Computed values

When the reaction [C2H5O]* + RuCp2 → C5H5* + [C2H5O]Ru(C5H5) (RuCp2 = bis(cyclopentadienyl)ruthenium) at a full inhibitor layer of ethanol (bound by EtOH → C2H5O* + ½ H2; 5.7 per nm²), less one molecule per cell, on bare Ru(0001) (1.57 nm² cell) is calculated with rev-vdW-DF2//r2SCAN+rVV10 (remark: not checked against measurements; the separated products may be too high), the reaction energy (from the separated reactants to the separated products) is 1.37 eV.
When the reaction Al(CH3)Cl2* → Al(CH3)Cl* + Cl* on Mo(321) is calculated with optB88-vdW//rev-vdW-DF2 (remark: this method puts whole depositions too far uphill), the reaction energy (each species adsorbed separately) is -0.53 eV.